DFT results

Formula  Case  Method  Remark  Integral reaction energy at this coverage, averaged from zero coverage [eV]
Ge(110), H-capped at every top Ge atom, with Br in place of 6.6 H per nm²  reaction H(surface) + 1/2 Br2(g) → Br(surface) + 1/2 H2(g), 1.36 nm² surface cell  r²SCAN+rVV10  this method missed its lab check on metals  -1.24